Simulation summary

SrSc<sub>2</sub>IrO<sub>6</sub> (space group Pnma) by r2SCAN meta-GGA → formation energy -2.76 eV per atom
Ca<sub>3</sub>Hf<sub>2</sub>Ge (space group Pmmn) by r2SCAN meta-GGA → formation energy -0.29 eV per atom
SrMg<sub>5</sub>Ge<sub>3</sub> (space group Pnma) by r2SCAN meta-GGA → formation energy -0.43 eV per atom
TbSn3Bi5 (space group P3m1) by r²SCAN+rVV10 → formation energy -0.14 eV per atom